Simulation summary

Formula, Case, Functional, Remark, Result
Ti(0001) with a terrace F coverage of 7.6 nm⁻², "etch step *TiF + *F → TiF2(g) (the Ti is an adatom, and takes F from the terrace), lateral cell area of 1.19 nm²", r²SCAN+rVV10, not checked against measurements; r2SCAN+rVV10's magnetism here may be an artefact; the initial surface has a lower form, "reaction energy (to the adsorbed products, before desorption) 0.36 eV; reaction energy (to the adsorbed product in its lowest form found) 0.16 eV"
the reaction MoH2(cyclo[CCHCHCHCH])(Cp)* → MoH2(Cp)* + cyclo[CCHCHCHCH]* on Mo(110), -, rev-vdW-DF2, this method puts whole depositions too far uphill, reaction energy (each species adsorbed separately) 0.12 eV
amorphous AlN, "reaction Al-N + HBr → Al-Br + H-N of one molecule with one Al-N bond, at one 1.84 Å bond picked for a low transition state and for a low product, with the attacked Al bonded to 4 N, and the leaving N to 3 Al at angles of 104° and 120° to the bond", rev-vdW-DF2 on r²SCAN+rVV10 geometries, the same calculation in r2SCAN+rVV10 missed its lab check on reaction energies; a learned potential made the glass; other bonds change too; the search is unsure in glasses with a metal; the molecule falls apart with no barrier; the attacked bond doesn't fully break, "reaction energy (from the free gas and the empty glass, negative if favourable) -0.66 eV"
"SiOCH model surface of methylated a-SiO2 (2.8 Si-CH3/nm², 1.4 OH/nm²)", "reaction O-H* + RuCp2 → O-Ru(C5H5)* + CpH (RuCp2 = bis(cyclopentadienyl)ruthenium), lateral cell area: 1.45 nm²", ωB97M-V//r²SCAN+rVV10, not checked against measurements; one patch of a glass that a learned potential made; the slab may have a lower form, reaction energy (from the separated reactants to the adsorbed products) 0.70 eV; reaction energy (from the separated reactants to the separated products) 2.09 eV; desorption energy of the gaseous product 1.39 eV